At the rev-vdW-DF2 level, the reaction Mo((CH3)3CN)2(N(CH3)2)2* → Mo((CH3)3CN)2(CH3NCH2)(N(CH3)2)* + H* on Mo(110) precovered with 14.3 Si per nm² (1.75 nm² cell) (remark: this method missed its lab check on clean surfaces' barriers) shows a saddle-point energy with respect to the gaseous reactant of -0.43 eV. At the rev-vdW-DF2 level, the reaction CH3OH* → CH2OH* + H* on Ir(211) precovered with 12.8 F per nm² (1.09 nm² cell) (remark: this method missed its lab check on clean surfaces' barriers; any barrier to entering the layer is left out) shows a saddle-point energy with respect to the gaseous reactant of -1.03 eV.